DFT results

Calculations on randomly placed Si vacancies in Pd2Si (space group P-62m) (3.2 per 100 lattice sites, or 10% of the Si sites) with r2SCAN on PBEsol geometries (remark: many defects may have changed form on relaxing) yield an approximate relative contribution of silicon to the PDOS at EF of 13 % and an approximate relative contribution of palladium to the PDOS at EF of 87 %.

Calculations on randomly distributed V vacancies in vanadium disilicide (space group P6222, No. 180) (defect-to-lattice-site ratio 5.8:100, corresponding to 17% of the vanadium positions) with r2SCAN on PBEsol geometries yield an approximate relative contribution of vanadium to the PDOS at EF of 85 % and an approximate relative contribution of silicon to the PDOS at EF of 15 %.

With r2SCAN on PBEsol geometries, we obtain for randomly distributed substitutional Ru on Cu sites in copper (space group Fm-3m, No. 225) (c = 2.9/100 per lattice site) an approximate relative contribution of copper to the PDOS at EF of 83 % and an approximate relative contribution of ruthenium to the PDOS at EF of 17 %.

Calculations on randomly distributed substitutional Si on Ta sites in tantalum carbide (space group Fm-3m, No. 225) (defect-to-lattice-site ratio 2.9:100, corresponding to 6% of the tantalum positions) with r2SCAN on PBEsol geometries yield an approximate relative contribution of tantalum to the PDOS at EF of 82 %, an approximate relative contribution of carbon to the PDOS at EF of 16 % and an approximate relative contribution of silicon to the PDOS at EF of 2 %.

With r2SCAN on PBEsol geometries, we obtain for randomly distributed W vacancies in tungsten disilicide (space group I4/mmm, No. 139) (defect-to-lattice-site ratio 12.2:100, corresponding to 37% of the tungsten positions) (remark: many defects may have changed form on relaxing; a cell changed shape, which a film might not allow) an approximate relative contribution of tungsten to the PDOS at EF of 60 % and an approximate relative contribution of silicon to the PDOS at EF of 40 %.

With r2SCAN on PBEsol geometries, we obtain for C atoms randomly occupying interstitial sites in rhodium (space group Fm-3m, No. 225) (c = 2.9/100 per lattice site) an approximate relative contribution of rhodium to the PDOS at EF of 100 % and an approximate relative contribution of carbon to the PDOS at EF of 0.0 %.

With r2SCAN on PBEsol geometries, we obtain for randomly distributed Ru vacancies in ruthenium monosilicide (space group Pm-3m, No. 221) (defect-to-lattice-site ratio 11.8:100, corresponding to 24% of the ruthenium positions) an approximate relative contribution of silicon to the PDOS at EF of 19 % and an approximate relative contribution of ruthenium to the PDOS at EF of 80 %.

Calculations on randomly placed Al atoms on Ir sites in IrAl (space group Pm-3m) (6.1 per 100 lattice sites, or 12% of the Ir sites) with r2SCAN on PBEsol geometries yield an approximate relative contribution of iridium to the PDOS at EF of 97 % and an approximate relative contribution of aluminum to the PDOS at EF of 3 %.